| compound | system | functional | remark | result |
|---|---|---|---|---|
| H_i near the SiO2/Si(001) interface in model 2 | 3.9 Å into the amorphous SiO2 from interface 1, bonded to 1 H at charge +1, bonded to 1 H at charge -1 | HSE06 | one site in one model; its rebonding leaves an atom further out short of a bond; the defect moves or rebonds away from this site; this method missed its lab check | vertical trap level ET − EV(Si) for charge 0 → +1 0.04 eV; reorganisation energy released in charge state +1 after vertical charge transition from 0 0.19 eV; mass-weighted structural difference between the equilibrium geometries in charge states +1 and 0 2.1 amu^½ Å |
| vacant Si site near the boundary between Si3N4 and a Si(001) substrate | 3.8 Å into the Si from interface 1, at a site bonded to 4 Si | HSE06 | one site in one model; the defect moves or rebonds away from this site; includes a wider rearrangement of the stack; the carrier is trapped on other atoms nearby; its rebonding leaves an atom further out short of a bond; not converged with the cell's size; this method missed its lab check; includes rebonding | vertical trap level ET − EV(Si) for charge 0 → -1 1.07 eV; reorganisation energy released in charge state -1 after vertical charge transition from 0 0.36 eV; vertical trap level ET − EV(Si) for charge -1 → 0 0.48 eV; reorganisation energy released in charge state 0 after vertical charge transition from -1 0.23 eV; mass-weighted structural difference between the equilibrium geometries in charge states 0 and -1 3.2 amu^½ Å |
| a Si vacancy near the interface of Si4O5N2 on Si(001) | 7.7 Å into the Si from interface 1, at a site bonded to 4 Si | HSE06 | one site in one model; this method missed its lab check; includes rebonding | vertical trap level ET − EV(Si) for charge -1 → -2 1.20 eV; reorganisation energy released in charge state -2 after vertical charge transition from -1 0.16 eV; vertical trap level ET − EV(Si) for charge -2 → -1 0.77 eV; reorganisation energy released in charge state -1 after vertical charge transition from -2 0.27 eV; mass-weighted structural difference between the equilibrium geometries in charge states -1 and -2 4.4 amu^½ Å |
| a Si vacancy near the interface of HfSiO4 on Si(001) | 8.6 Å into the Si from interface 1, the upper (001) face of Si against HfSiO4, at a site bonded to 4 Si | HSE06 | one site in one model; one charge is only metastable; a nearby site is lower; a lower state of another sort isn't counted; this method missed its lab check | vertical trap level ET − EV(Si) for charge +2 → +1 -0.09 eV; reorganisation energy released in charge state +1 after vertical charge transition from +2 0.13 eV; vertical trap level ET − EV(Si) for charge +1 → +2 -0.36 eV; reorganisation energy released in charge state +2 after vertical charge transition from +1 0.13 eV; mass-weighted structural difference between the equilibrium geometries in charge states +2 and +1 2.2 amu^½ Å |
| Si on Hf's site near the interface of Hf0.5Zr0.5O2/SiO2 on Si(001) | 0.9 Å into the amorphous Hf0.5Zr0.5O2 from interface 2, the first interface of SiO2 with Hf0.5Zr0.5O2, at a site bonded to 6 O | HSE06 | one site in one model; one charge is only metastable; the glass itself may hold the carrier; not converged with the cell's size; this method missed its lab check; includes rebonding | vertical trap level ET − EV(Si) for charge -1 → 0 0.11 eV; reorganisation energy released in charge state 0 after vertical charge transition from -1 1.99 eV; mass-weighted structural difference between the equilibrium geometries in charge states 0 and -1 17.6 amu^½ Å |